[r2SCAN] amorphous InGaZnO4 of low density (5.53 g/cm³), O atom (neighbours Ga at 1.83 Å (which has 4 O), Zn at 1.91 Å (4 O), In at 2.13 Å (5 O); 3.3 Å from the defect) at an O vacancy holding one H (charge -1; as H on metal; the missing O was bonded to 1 Ga and 2 Zn; nearest metals Ga at 1.6 Å, Zn at 2.4 Å, Zn at 2.8 Å, Zn at 3.3 Å and Ga at 3.3 Å) (remark: not checked against measurements; a learned potential made the glass; metals trap two of the electrons, and in HSE06 such forms are almost never as stable as charge +1; without the cell's charged background, about 0.2 eV higher per unit of positive charge; with the core hole its sign may differ): initial-state ΔBE(O 1s) vs. the O mean in the defect-free film = -0.71 eV, O 1s binding energy shift in the initial-state approximation, relative to the same atom without the defect = -1.22 eV